Compound, Case, Theory, Remark, log10 of the rate constant from the adsorbed state in s⁻¹ at 250 °C
amorphous SiO₂ with 4.1 OH nm⁻² after the reaction O-H* + MoO₂Br₂ → O-MoO₂Br* + HBr, "reaction MoO2Br* + H2 → MoHOBr(OH)*, 1.45 nm² cell, gas at 10 Pa", transition-state theory on ωB97M-V//r²SCAN+rVV10, not checked against measurements; a lower path may exist; one patch of a glass that a learned potential made; the slab has a lower form; with estimated vibrations, -4.2